DFT results

[GGA-PBEsol] hexagonal KLuO2 [P63/mmc], (11-20) surface plane, thickness t = 5.0 Å: VBM depth below vacuum = 2.96 eV
[r²SCAN] orthorhombic ordered Si0.5Ge0.25Sn0.25 [Fmm2], (010) surface plane, 14.5 Å layer with hydrogen surface passivation: VBM depth below vacuum = 4.36 eV
[HSEsol] SiBiTe3 [P-31m], sheet, 1 layer: VBM depth below vacuum = 5.74 eV
[r²SCAN+D3(BJ)] ZrS2I2, Cl(I) center in a sheet, on 1 of 12 sublattice sites: VBM depth below vacuum = 6.36 eV
[r²SCAN] monoclinic Cs2SrZn2Se4 [C2/m], (010) surface plane, thickness t = 6.3 Å: VBM depth below vacuum = 3.55 eV
[HSE] monoclinic PdAg2F5 [C2/c], (110) surface plane, thickness t = 9.6 Å: VBM depth below vacuum = 6.15 eV
[r²SCAN+D3(BJ)-ATM] tetragonal Rb2CdF2Cl2 [I4/mmm], (100) surface plane, thickness t = 6.9 Å: VBM depth below vacuum = 6.17 eV
[HSE] Fr2MgF4 [I4/mmm], (100) surface, 6.3 Å film: VBM depth below vacuum = 6.75 eV
[r²SCAN] orthorhombic Ca2CdAsBi [Cmc21], (110) surface plane, thickness t = 8.6 Å: VBM depth below vacuum = 3.18 eV
[HSE] orthorhombic CaBiO2I [Cmcm], (110) surface plane, thickness t = 5.2 Å: VBM depth below vacuum = 5.84 eV
[r²SCAN] At, two-dimensional (2D) nanosheet: VBM depth below vacuum = 5.95 eV
[r²SCAN] Li2MgZnN2 [R3m], (11-20) surface, 5.2 Å film: VBM depth below vacuum = 3.79 eV
[r²SCAN] rhombohedral BaSrSbI [R3m], (11-20) surface plane, thickness t = 9.8 Å: VBM depth below vacuum = 3.58 eV
[r²SCAN+D3(BJ)-ATM] CaSiN2 [I-42d], (110) surface, 3.7 Å film: VBM depth below vacuum = 4.35 eV
[vdW-DF] monoclinic BaTiO3 [P21/m], (001) surface plane, thickness t = 6.3 Å: VBM depth below vacuum = 4.86 eV
[HSE12s] Ag2AlBO4 [I-4], (100) surface, 12.0 Å film: VBM depth below vacuum = 6.38 eV
[PBE0@PBE] BiSbTe3, neutral Te vacancy (next to 3 Bi and 3 Sb) in a sheet, 20-atom cell (remark: doubtful): VBM depth below vacuum = 5.15 eV
[WC] K4BeP2 [R-3m], (11-20) surface, 5.5 Å film: VBM depth below vacuum = 1.72 eV
[r²SCAN] La2AuP2O [C2/m], (110) surface, 11.9 Å film: VBM depth below vacuum = 2.91 eV
[r²SCAN] orthorhombic Rb2PdF3Br [Amm2], (110) surface plane, thickness t = 9.0 Å (remark: doubtful: the cells may differ in a second way, such as a distortion that only some of them made, so their differences needn't come from the stated change): VBM depth below vacuum = 4.92 eV
[r²SCAN] rhombohedral CrAlF6 [R-3], (11-20) surface plane, thickness t = 9.9 Å: VBM depth below vacuum = 8.42 eV
[PBEsol+D3(BJ)] orthorhombic MgZn2SSe2 [Imm2], (010) surface plane, thickness t = 10.0 Å: VBM depth below vacuum = 5.84 eV
[r²SCAN+D3(BJ)+SOC] monoclinic Ti2TeSe6 [C2/m], two-dimensional (2D) nanosheet, 3 layers thick: VBM depth below vacuum = 5.41 eV
[r²SCAN] tetragonal RbK2OsO4 [I-4m2], (100) surface plane, thickness t = 12.7 Å: VBM depth below vacuum = 3.49 eV